1. monoclinic hafnium(IV) oxide, strontium-niobium pair (SrHf–NbHf), charge 0, spin 1/2, about C1 symmetry, nucleus: Sr with 7 O at 2.33 to 2.47 Å, part of the defect, 2.37 Å from the atom with the most spin: PBEsol on HSE06 geometries (remark: this charge is never the stable one; the sign means little, as η is near 1) C_Q(⁸⁷Sr) 64.8 MHz
2. hafnium zirconate in Pc, strontium-strontium pair (SrHf–SrHf), polar orthorhombic phase, Hf and Zr in alternate (001) planes, charge -1, spin 1/2, about C1 symmetry, nucleus: Sr with 8 O at 2.34 to 3.08 Å, part of the defect, 3.51 Å from the atom with the most spin: DD-PBE0 on HSE06 geometries (remark: this charge is never the stable one) C_Q(⁸⁷Sr) 77.8 MHz, integrated spin magnetization in the atom's Voronoi volume 0.000 electrons
3. tetragonal SrTiO3 in I4/mcm, Pt on Ti's site, charge +1, spin 1/2, about C1 symmetry, nucleus: Sr with 12 O at 2.64 to 2.86 Å, 3.38 Å from the atom with the most spin: DD-PBE0 on HSE06 geometries (remark: some of the distortion may be the host's own) C_Q(⁸⁷Sr) 8.37 MHz, integrated spin magnetization in the atom's Voronoi volume 0.001 electrons
4. hexagonal La2O3 in P-3m1, N on O's site next to Sr on La's site, charge +3, spin 1/2, on the O site with 4 La at a mean 2.39 Å, about C1 symmetry, nucleus: Sr with 7 O at 2.42 to 2.86 Å and 1 N at 2.66 Å, part of the defect, 2.66 Å from the atom with the most spin: DD-PBE0 on HSE06 geometries (remark: the sign means little, as η is near 1) C_Q(⁸⁷Sr) 25.5 MHz